Computed values

When Zr₂FeH₅ (space group P4/ncc, tetragonal) is calculated with r2SCAN, the Fe–H nearest-neighbor distance is 1.66 Å, the Zr–H nearest-neighbor distance is 2.04 Å and the first-neighbor distance r(H–H) is 2.07 Å.
When KCr(CO₃)(PO₄) (space group P2₁, monoclinic) is calculated with r2SCAN+U, the C–O nearest-neighbor distance is 1.22 Å, the P–O nearest-neighbor distance is 1.52 Å, the Cr–O nearest-neighbor distance is 1.86 Å and the K–O nearest-neighbor distance is 2.77 Å.
We ran r2SCAN on LaFe2SiN (space group Cmcm) and found that its Fe–N nearest-neighbor distance is 1.90 Å, its Fe–Si nearest-neighbor distance is 2.45 Å and its La–N nearest-neighbor distance is 2.64 Å.
When Hf₃Cu₄ (space group I4/mmm, tetragonal) is calculated with r2SCAN, the first-neighbor distance r(Cu–Cu) is 2.61 Å and the Hf–Cu nearest-neighbor distance is 2.70 Å.